DFT results

LiNbO3-type ZnSnO₃ in R3c, #161, +3% [11̄00] uniaxial strain by DD-r2SCANH → theoretical band-gap energy 3.95 eV; vs observed: unstrained ZnSnO3 (R3c): band gap = 3.4 eV
ZnO in R3m, #160 by r2SCANh → theoretical band-gap energy 2.11 eV; vs observed: ZnO (hexagonal): band gap = 3.3 eV (4 K, direct)